Computed values

[HSE06 on r2SCAN geometries] amorphous Ga-Zn oxide (Ga:Zn = 1:1), O atom (bonded to 4 Zn; 2.91 Å from the defect) at interstitial H (charge -1; as H on metal; nearest metals Zn at 1.7 Å, Zn at 1.8 Å, Zn at 2.3 Å, Zn at 2.4 Å and Zn at 2.7 Å) (remark: such values missed their lab check; a learned potential made the glass; usually not the lowest form at this charge; includes a lasting rearrangement of the glass): oxygen-17 quadrupolar coupling C_Q = 2.11 MHz
[r2SCAN] W at the Cu(111)/TaN(0001) coincidence interface with N-terminated WC-type TaN, substitutional at the most loosely packed Cu site, 0.66 nm² per solute, 4:3 supercell matching, rotation 30°, in-plane strain in TaN of -0.6% and -0.6% (remark: not checked against measurements; an idealized interface, with no sites tried inside the TaN; the two sides sheared, so it depends on the coverage): segregation energy ΔE_seg from a bulk Cu substitutional site (negative if bound) = 0.02 eV
[LDA] (Y, P) co-doped rutile TiO2 with 1 Y and 1 P on Ti sites in 16 formula units, lowest-energy arrangement identified, zero stress, space group P1, ideal rutile cell setting with a ≤ b (remark: not checked against measurements; the rutile cell can't hold a distortion that may lower it; the cell is polar, so this may be a frozen ferroelectric's response; undoped rutile TiO2 comes out much too soft; includes local shifts around the defects): formal-charge ionic polarization = 11.3 μC cm⁻²
[r2SCAN+rVV10] H-Si(111) surface with each top Si atom singly terminated, etch step (*Si)3Si• + CF3I(g) → (*Si)3SiI + CF3(g) (the dangling bond taking I from CF3I), 1.15 nm² surface cell (remark: for a side route, as the step probably has no barrier): difference in outward supercell dipole between the transition state and the starting surface (TS minus surface) = -0.04 e Å, transition-state Hirshfeld charge of the reacting silicon atom = 0.02 e, transition-state Hirshfeld charge of the reacting carbon atom = 0.23 e, transition-state Hirshfeld charge of the reacting iodine atom = 0.09 e
[PBEsol on r2SCAN geometries] added Rh atom in a-Na2Si2O5, EF = (E_VBM + E_CBM)/2 (remark: not checked against measurements; a learned potential made the glass): q of the most stable charge state = 1 e
[RPBE on r2SCAN geometries] HfC [Fm-3m], Mo migration by the vacancy mechanism, on Hf's site, paired with a vacancy of Hf (remark: not checked against measurements; a lower path may be missing; activation energies built on it missed their lab check): barrier to long-range 3D migration = 5.44 eV, highest saddle-point energy for solute jumps, relative to the most stable solute–vacancy pair = 5.44 eV
[r2SCAN ΔSCF on r2SCAN+rVV10 geometries] clean Cu(110), Co atom (in C6H5CoO; bonded to 6 C, and to 4 Cu of the surface) of the adsorbed product of the step CoCp(CO)2 → Co(C5H5)(CO)* + CO*, adsorption density 0.93 nm⁻² (remark: its lab check passed, but had no case like this; its calibration, in a metal, may not carry over; the product may have lower forms; less sure for a transition metal in a compound): Co 2p3/2 core-level binding energy relative to EF (calibrated against one experimental peak) = 778.39 eV
[ωB97M-V//r2SCAN+rVV10] (110) CuCl, ligand transfer Cl* + HI → I* + HCl, which hands I to a top Cu atom (originally bonded to 3 Cl), 1.60 nm² surface cell (remark: not checked against measurements; includes a rearrangement after desorption; the whole slab distorted, so it may not be the real surface): product desorption energy = -0.56 eV
[PBEsol] hydroxylated α-Al2O3(0001), with 15.3 bridging OH per nm², band of the O-H stretch of OH bonded to two Al (one mode per cell) at the reacting site after the step O-H* + (O)2HfCl2* → (O)3HfCl* + HCl (earlier: HfCl4 binds at O-H and loses Cl as HCl, then the grafted group loses Cl as HCl to another O-H), 1.4 nm² cell (remark: such values missed their lab check in r2SCAN+rVV10; the product may have lower forms): ω_harm = 3714 cm⁻¹
[r2SCAN] amorphous Ga2O3, O atom (bonded to 3 Ga; 3.94 Å from the defect) at interstitial H (charge -1; as a hydroxyl; nearest metals Ga at 2.4 Å, Ga at 2.6 Å, Ga at 3.0 Å, Ga at 3.4 Å and Ga at 3.4 Å) (remark: not checked against measurements; a learned potential made the glass; metals trap two of the electrons; includes a lasting rearrangement of the glass; without the cell's charged background, about 0.2 eV higher per unit of positive charge; with the core hole its sign may differ): O 1s binding energy shift in the initial-state approximation, relative to the O mean in the pristine film = 0.60 eV, O 1s binding energy shift in the initial-state approximation, relative to the same atom without the defect = 0.21 eV
[rev-vdW-DF2//r2SCAN+rVV10] Ge(111) capped by a monolayer of H, one on each topmost Ge, etch step (*Ge)3GeCl + Cl(g) → (*Ge)2GeCl2 + *Ge• (Cl• breaking the Ge-Ge back bond), 1.25 nm² surface cell (remark: not checked against measurements; its electronic state is in doubt; without the halogen atom's spin-orbit coupling): ΔE (separated reactants → product, best site) = -1.34 eV
[rev-vdW-DF2] SiMe3(NMe2) adsorbed on bare tetragonal W2N(001), of the β-Mo2N type, coverage 0.68 per nm², reacted: split into SiC4H12N (on W) and CH3 (on W), 1 Si-C bond opened (remark: the same calculation in r2SCAN+rVV10 missed its lab check; the surface is metastable, as it has a lower form; other products may be lower): reactive adsorption energy from the gas (negative if exothermic) = -2.09 eV
[harmonic transition-state theory on r2SCAN+rVV10//rev-vdW-DF2] dissociation of adsorbed RuO4 into adsorbed RuO3 and O on CO-precovered Ru(10-15) (8.9 CO per nm²), surface cell area 1.35 nm² (remark: the same calculation in rev-vdW-DF2 missed its lab check on clean surfaces' barriers; the layer rearranges into a higher form than its reference, and a lower one may exist; the barrier may be too high, as the path starts above the reactants' lowest state; the search may have missed a lower arrangement of the layer; the saddle is mainly another motion than the bond's breaking; may be too fast, as any rise to the separated fragments isn't counted): log10 of the rate constant of the forward reaction in s⁻¹ at 200 °C = 10.9, log10 of the rate constant of the forward reaction in s⁻¹ at 300 °C = 11.2, log10 of the rate constant of the forward reaction in s⁻¹ at 400 °C = 11.4
[rev-vdW-DF2] α-cristobalite SiO2(101) with 4.9 single silanols per nm², band of the torsion of OH bonded to Si (one mode per cell) at the reacting site before the step O-HfCl(OH)2* + H2O → O-Hf(OH)3* + HCl (earlier: HfCl4 binds at O-H and loses Cl as HCl, then H2O replaces the grafted group's Cl with OH, releasing HCl (twice)), 1.6 nm² cell (remark: not checked against measurements): IR intensity per cell with the field normal to the surface = 16 km/mol
[r2SCAN] interstitial H near the interfaces of HfO2 on an interfacial SiO2 layer on Si(110), d = 3.4 Å into Si from interface 1, upper SiO2/Si(110) face, 2-fold Si coordination for q = +1, 1-fold for q = -1 (remark: one site in one model; a metastable level in HSE06; its depth differs with its charge; the same calculation in HSE06 missed its lab check): 0/-1 trap level above the silicon valence band edge = 0.69 eV
[LC-ωPBE-D3(BJ)/SMD//B3LYP-D4 with no outer waters] aqueous conversion of [Ge(C4H4O5)(OH)3]⁻ (trigonal bipyramidal, singlet, ligand bound by 1 alcohol O and 1 carboxyl O, protonated at carboxyl O) to [Ge(C4H3O5)(OH)2(H2O)]⁻ (octahedral, singlet, ligand bound by 1 alcohol O and 2 carboxyl O), balanced by liquid water; ligand, in any protonation state: L-malate (remark: not checked against measurements): standard-state Gibbs free energy change (25 °C) = 14.5 kJ/mol
[HISS] regular Si atom (as a self-trapping site) near the interface of amorphous HfO2 on amorphous SiO2, 2.2 Å deep in the a-SiO2 layer measured from interface 1, bonded to 4 O (remark: one site in one model; one charge is only metastable; the same calculation in HSE06 missed its lab check): ε(0/-1) − E_VBM, a-HfO2 = 6.53 eV
[HSE06 ΔSCF on r2SCAN+rVV10 geometries] hydroxylated monoclinic ZrO2(-111), with 4.5 bridging OH per nm², N atom (bonded to H and 2 C; donating an H bond to O) of intact adsorbed pyrrole, coverage 0.75 per nm² (remark: its lab check passed, but had no case like this): N 1s BE (vs. E_vac of the adsorbate-free surface, one-point calibration to experiment) = 404.83 eV
[BEEF-vdW on rev-vdW-DF2 geometries] clean Ag(111), ordered monolayer of the alcohol C10H5F17O (R-OH → RO* + ½ H2, R = 1H,1H,2H,2H-perfluorodecyl) (remark: not checked against measurements; a small difference, which magnifies errors): ΔE_rxn per additional molecule for a coverage change from 2.32 to 2.78 nm⁻² (exothermic if negative) = -0.7 eV, ΔE_rxn per additional molecule for a coverage change from 2.78 to 3.47 nm⁻² (exothermic if negative) = -0.1 eV
[RPBE//rev-vdW-DF2] reaction AlH3(N(CH3)3)* → AlH3* + N(CH3)3* on Al/Rh-terminated RhAl(110) precovered with 3.0 CH2CHCH2 per nm², surface cell area 1.01 nm² (remark: only an estimate, as no saddle converged): activation energy (Ea) relative to the adsorbed reactant state = 0.19 eV, energy of the activated complex relative to the reactant in the gas phase = -0.81 eV, TS energy shift, covered minus clean surface, gas-referenced = 0.61 eV
[r2SCAN] Ti [#194], single Ti vacancy at the (0001) deformation fault (I2) (remark: not checked against measurements; this method probably overstates the magnetism): segregation energy at the site closest to the fault plane (negative = bound) = -0.054 eV, ΔE_seg (most favorable site near the fault, negative = segregation favored) = -0.083 eV
[PBEsol ΔSCF on r2SCAN+rVV10 geometries] clean (010)-oriented NiSi surface (Pnma convention, b shorter than a and c), surface Ni atom (bonded to 6 Si, and to Ti of the adsorbate; 1.4 Å below the adsorbate-free surface's top heavy atom) beside intact adsorbed Ti(OMe)4, adsorption density 0.89 nm⁻² (remark: its lab check passed, but had no case like this; the thin slab distorts; the surface is metastable, as it has a lower form; partly dissociated, with a bond stretched by over 18%): XPS chemical shift of Ni 2p3/2 from the substrate component = -0.24 eV
[ωB97M-V/SMD//B3LYP-D4 with no outer waters and a literature proton hydration energy] aqueous conversion of Nb(SO4)(OH)3(H2O)2, HSO4⁻ and H⁺ into NbO(HSO4)(SO4)(H2O)3 plus H2O, ligand, in any protonation state: sulfate (remark: not checked against measurements, and ωB97M-V/SMD's mean absolute error on binding constants is 9.3 log units): log_10 K (25 °C) = -3.7, standard molar Gibbs energy of reaction at 25 °C = 21.3 kJ/mol
[r2SCAN+rVV10] glassy GeSe, reaction Ge-Ge + HCl → Ge-Cl + H-Ge of one molecule with one Ge-Ge bond, at one 2.6 Å bond picked for a low transition state, with the attacked Ge bonded to 3 Se and 1 Ge, and the leaving Ge to 2 Se and 1 Ge at angles of 92° and 93° to the bond, at the transition state (remark: a learned potential made the glass; the highest of 2 saddles; the attacked bond doesn't fully break): imaginary frequency (rest of the glass fixed) = 567 cm⁻¹, distance between the attacked and leaving Ge atoms = 2.48 Å, Ge(attacked)–Cl(molecule) distance = 3.55 Å, Cl–H distance (Cl from the molecule, H the transferred atom) = 1.80 Å, distance d(Ge–H) between the leaving and transferred atoms = 1.64 Å
[r2SCAN] VN [#187], fluorine interstitial, at 1 bar F2, assuming no compound formation (remark: not checked against measurements): log₁₀ ceq (dissolved F atoms per host atom, T = 100 °C) = -32.1, log₁₀ ceq (dissolved F atoms per host atom, T = 400 °C) = -20.2, log₁₀ ceq (dissolved F atoms per host atom, T = 800 °C) = -14.6
[a mean-field microkinetic model on r2SCAN+rVV10//rev-vdW-DF2 (worse than guessing on published processes)] thermal ALD of Ti5Si3 on Si/Ti-terminated Ti5Si3(0001) from TiI4, then SiH4, doses: 10 Pa for 2 s then 100 Pa for 10 s, with 5 s purges (remark: this model missed its lab check; no growth of Ti5Si3, with solid TiH2 favoured; that may be false, as this functional puts deposition too far uphill; the outcome rests on a by-product's vapour pressure, which is very unsure): net growth per cycle of silicon at a deposition temperature of 200 °C = 0.00 atoms/nm², net growth per cycle of titanium at a deposition temperature of 200 °C = 0.0075 atoms/nm²
[HSE06] regular N site near the Si4O5N2/Si(001) interface, 0.6 Å into the Si from interface 1, total charge +1, reaction: H in a bond of the channel → H on the interface's N (remark: one path at one site in one model; the products have a lower arrangement; not checked against measurements): barrier height for the reverse reaction = 1.24 eV, reaction energy ΔEr (EFS − EIS) = 0.15 eV
[HSE06 ΔSCF on r2SCAN geometries] gallium zinc oxide (amorphous, 2 Ga per 1 Zn), Zn atom (with a share of the trapped electrons; neighbours O at 1.91, 1.93 and 2.45 Å; nearest metal Ga at 2.39 Å; 2.9 Å from the defect) at interstitial H (charge -1; as a hydroxyl; nearest metals Ga at 2.5 Å, Zn at 2.6 Å, Ga at 2.7 Å, Zn at 2.7 Å and Zn at 2.9 Å) (remark: not checked against measurements; a learned potential made the glass; metals trap two of the electrons; includes a lasting rearrangement of the glass; without the cell's charged background, about 0.2 eV higher per unit of positive charge): zinc 2p core-level binding energy minus its mean value in the film without defects = -0.34 eV
[harmonic transition-state theory on RPBE//rev-vdW-DF2] the reaction CH2CH* → C2H2* + H* on Al-terminated NiAl(100): log10 of the rate constant of the forward reaction in s⁻¹ at 200 °C = 7.4, log10 of the rate constant of the forward reaction in s⁻¹ at 300 °C = 8.4, log10 of the rate constant of the forward reaction in s⁻¹ at 400 °C = 9.1, log10 of the reverse rate coefficient in s⁻¹ per surface site at 300 °C, for unit coverages of the reacting species = 5.2
[ωB97M-V/SMD//B3LYP-D4] aqueous cleavage of the Ga-O bond of Ga(OH)2(H2O)-OIn(OH)2(H2O) (a cluster model of an oxide of In, Ga, Zn or Sn, such as IGZO or ITO) by H2O2 (keeping its O-O bond), 1 M etchant, 3 more waters treated explicitly, bond from the metal to the incoming group forms first (remark: this method missed its lab check; includes the metal's uptake of water; the metal may hold too few waters; forms with a further bridge, which can be much lower, were left out): relative electronic energy of the pre-reactive complex (separated reactants set to zero) = -119.8 kJ/mol, TS1 electronic energy relative to infinitely separated reactants (Ga-O bond forming, H transferring) = -88.3 kJ/mol, electronic energy of the pre-cleavage intermediate bearing a new non-water ligand on the metal, referenced to the free reactants = -112.1 kJ/mol, ΔE(TS2, Ga–O cleavage) relative to separated reactants = -73.7 kJ/mol
[r2SCAN+rVV10//rev-vdW-DF2] the reaction Ta(CH3O)2(NH2)* → Ta(CH3O)2(NH)* + H* on N-terminated ε-TaN(10-11) (remark: the same calculation in rev-vdW-DF2 missed its lab check; the barrier may be too low, as DFT didn't follow the whole path): activation energy (Ea) relative to the adsorbed reactant state = 0.66 eV
[HSE06 on r2SCAN geometries] In-Ga-Zn oxide (amorphous, 1:4:1 metal atomic ratio), O atom (bonded to 2 Ga and 1 Zn; 3.99 Å from the defect) at an O vacancy holding one H (charge -1; as H on metal; the missing O was bonded to 1 In and 2 Ga; nearest metals Ga at 1.8 Å, Ga at 2.0 Å, In at 2.5 Å, Zn at 3.3 Å and Ga at 3.4 Å) (remark: such values missed their lab check; a learned potential made the glass; it may ionize in a larger cell; metals trap two of the electrons, and in HSE06 such forms are almost never as stable as charge +1): oxygen-17 quadrupolar coupling C_Q = 5.82 MHz